DFT results

| Formula | Symmetry | System | Method | Remark | Result |
|---|---|---|---|---|---|
| orthorhombic MoNbSi₂ | #44 | - | GGA-PBEsol | - | lowest Γ-point phonon frequency excluding acoustic modes (imaginary reported as negative) 164.3 cm^-1; electron-phonon interaction constant lambda 0.482; mean free path of electrons at 300 K 4.746 nm |
| rhombohedral Mg₄O₅Zn | #166 | -1.6% biaxial strain parallel to (0001) | r2SCAN meta-GGA | - | volume per atom 9.1 A^3/atom |
| hexagonal CuGa₃Mg₃Pt₂ | #189 | - | GGA-PBEsol | - | lowest Γ-point phonon frequency excluding acoustic modes (imaginary reported as negative) 79.82 cm^-1 |
| cubic Ba₂IrNiO₆ | #225 | +2% biaxial strain parallel to (001) | DFT-LDA | - | net magnetic moment μ 0.43 Bohr magnetons per atom |
| NaCu3TiS4 | P-43m | - | HSE06+BSE | - | exciton binding energy (lowest direct state) 0.556 eV; E_opt (first bright exciton) 2.744 eV |
| orthorhombic Sb₂Se₅ | #43 | - | optB88-vdW | doubtful: it includes the strain energy of another functional's geometry | formation enthalpy -0.01 eV per atom |
| rhombohedral IrSr₂Zn | #160 | - | r2SCAN+rVV10+SOC | - | volume per atom 32.0 A^3/atom |
| MoN2F4 | P-1 | +1.6% uniaxial strain along [100] | HSE06 hybrid DFT | - | maximum local spin moment 1.216 μB |